Relaxed structures from a DFT study of these cases:
- a layer of atomic N on the Rh(100) surface; 10.4 N atoms/nm²
- subsurface interstitial N under the Rh(100) surface
- inward diffusion of N at the Rh(100) surface
- outward diffusion of N at the Rh(100) surface
- the transition state for diffusion of N into the Rh(100) surface

They can include metastable forms, forms that only their symmetry keeps from distorting, and reference structures, such as a clean host or a free molecule. Many lattices were held, and may come from another functional. Learned potentials proposed many of the starting structures, and made any amorphous part.

A slab (6 N and 48 Rh atoms), relaxed in rev-vdW-DF2 with the first 16 atoms held:
54
Lattice="7.6136 0 0 0 7.6136 0 0 0 23" pbc="T T F"
Rh 1.903 0 5.5
Rh 5.71 0 5.5
Rh 0 1.903 5.5
Rh 3.807 1.903 5.5
Rh 1.903 3.807 5.5
Rh 5.71 3.807 5.5
Rh 0 5.71 5.5
Rh 3.807 5.71 5.5
Rh 0 0 7.403
Rh 3.807 0 7.403
Rh 1.903 1.903 7.403
Rh 5.71 1.903 7.403
Rh 0 3.807 7.403
Rh 3.807 3.807 7.403
Rh 1.903 5.71 7.403
Rh 5.71 5.71 7.403
Rh 5.714 0.001 9.297
Rh 0.001 1.901 9.302
Rh 3.806 1.903 9.308
Rh 1.904 3.805 9.301
Rh 5.706 3.809 9.297
Rh 0 5.71 9.307
Rh 3.805 5.707 9.302
Rh 1.903 7.61 9.303
Rh 0.013 0.008 11.226
Rh 1.907 1.909 11.226
Rh 5.711 1.895 11.206
Rh 0.015 3.796 11.226
Rh 3.794 3.814 11.226
Rh 1.9 5.716 11.226
Rh 5.709 5.701 11.206
Rh 3.792 7.603 11.226
Rh 3.785 1.9 13.035
Rh 0.022 5.706 13.033
Rh 0.029 1.922 13.074
Rh 5.722 3.782 13.078
Rh 3.778 5.727 13.074
Rh 5.7 7.591 13.079
Rh 1.888 3.791 13.167
Rh 1.917 7.597 13.168
N 5.638 3.601 14.997
N 5.771 7.408 14.998
Rh 0.046 0.282 15.23
Rh 3.749 4.086 15.231
Rh 2.356 1.734 15.359
Rh 5.23 1.725 15.38
Rh 1.444 5.546 15.358
Rh 6.18 5.532 15.373
Rh 0.006 3.206 15.588
Rh 3.792 7.01 15.593
N 0.748 1.625 16.34
N 3.048 5.43 16.342
N 3.751 1.12 16.459
N 0.046 4.929 16.453

A slab (6 N and 48 Rh atoms), relaxed in rev-vdW-DF2 with the first 16 atoms held:
54
Lattice="7.6136 0 0 0 7.6136 0 0 0 23" pbc="T T F"
Rh 1.903 0 5.5
Rh 5.71 0 5.5
Rh 0 1.903 5.5
Rh 3.807 1.903 5.5
Rh 1.903 3.807 5.5
Rh 5.71 3.807 5.5
Rh 0 5.71 5.5
Rh 3.807 5.71 5.5
Rh 0 0 7.403
Rh 3.807 0 7.403
Rh 1.903 1.903 7.403
Rh 5.71 1.903 7.403
Rh 0 3.807 7.403
Rh 3.807 3.807 7.403
Rh 1.903 5.71 7.403
Rh 5.71 5.71 7.403
Rh 3.809 1.9 9.305
Rh 7.611 1.913 9.291
Rh 1.907 3.802 9.308
Rh 5.718 3.809 9.295
Rh 0.005 5.714 9.314
Rh 3.8 5.708 9.304
Rh 1.903 7.613 9.294
Rh 5.706 7.613 9.3
Rh 1.903 1.893 11.207
Rh 5.733 1.904 11.215
Rh 3.803 3.814 11.204
Rh 7.612 3.803 11.22
Rh 1.884 5.725 11.231
Rh 5.709 5.71 11.209
Rh -0.001 7.612 11.213
Rh 3.797 7.6 11.222
Rh 3.785 1.868 13.023
Rh 1.884 0.008 13.148
Rh 5.679 0.009 13.137
Rh 0.006 1.914 13.063
Rh 5.664 3.778 13.124
Rh 3.795 5.714 13.059
Rh 7.554 5.761 13.15
Rh 2.004 3.75 13.163
N 0.796 4.571 14.325
N 5.192 3.766 15.01
N 5.401 0.057 15.106
Rh 2.092 1.905 15.148
Rh 7.374 0.449 15.3
Rh 3.411 7.22 15.314
Rh 4.858 1.921 15.44
Rh 5.839 5.722 15.38
Rh 3.414 4.393 15.511
Rh 7.313 3.401 15.568
Rh 1.094 5.735 15.874
N 0.609 1.818 16.254
N 2.858 5.916 16.543
N 7.069 5.094 16.671

A slab (6 N and 48 Rh atoms), relaxed in rev-vdW-DF2 with the first 16 atoms held:
54
Lattice="7.6136 0 0 0 7.6136 0 0 0 23" pbc="T T F"
Rh 1.903 0 5.5
Rh 5.71 0 5.5
Rh 0 1.903 5.5
Rh 3.807 1.903 5.5
Rh 1.903 3.807 5.5
Rh 5.71 3.807 5.5
Rh 0 5.71 5.5
Rh 3.807 5.71 5.5
Rh 0 0 7.403
Rh 3.807 0 7.403
Rh 1.903 1.903 7.403
Rh 5.71 1.903 7.403
Rh 0 3.807 7.403
Rh 3.807 3.807 7.403
Rh 1.903 5.71 7.403
Rh 5.71 5.71 7.403
Rh 1.904 0.001 9.302
Rh 0 1.902 9.3
Rh 3.809 1.9 9.314
Rh 1.908 3.803 9.303
Rh 5.706 3.811 9.309
Rh 0.001 5.712 9.301
Rh 3.803 5.711 9.301
Rh 5.709 7.612 9.301
Rh 7.604 0.012 11.206
Rh 1.9 1.901 11.231
Rh 5.723 1.896 11.227
Rh 3.805 3.803 11.217
Rh 7.613 3.791 11.215
Rh 1.891 5.715 11.152
Rh 5.703 5.713 11.215
Rh 3.816 7.612 11.22
Rh 3.779 1.901 13.045
Rh 0.033 1.92 13.08
Rh 5.713 3.804 13.09
Rh 3.785 5.691 13.125
Rh 7.611 5.711 13.103
Rh 5.697 7.588 13.141
Rh 1.927 0.022 13.191
Rh 1.904 3.755 13.24
N 1.844 5.695 13.779
N 5.54 3.623 15.014
N 5.604 7.501 15.118
Rh 7.573 0.304 15.249
Rh 2.316 1.832 15.272
Rh 5.113 1.773 15.355
Rh 6.097 5.575 15.399
Rh 3.706 4.153 15.477
Rh 3.669 7.078 15.504
Rh 7.531 3.242 15.614
Rh 1.422 5.567 15.709
N 0.785 1.655 16.265
N 7.462 4.924 16.55
N 3.118 5.604 16.563
